DFT results

With PBE+U, we obtain for Mn2Hg2OF6 (Fd-3m) a lattice parameter a of 10.86 Å. With DFT-PBEsol, we obtain for Rh2Pt7 (Fmmm) a lattice parameter a of 3.885 Å, a b lattice parameter of 11.66 Å, a c lattice constant of 11.68 Å, a D_calc of 19.73 g/cm³ and a mean nearest-neighbor separation of 2.718 Å.